Q: What does HISS give for emplectite (CuBiS2)?
A: The calculated Eg^dir is 1.770 eV.
Measurements on it find a band gap of 1.65 eV (approximate value).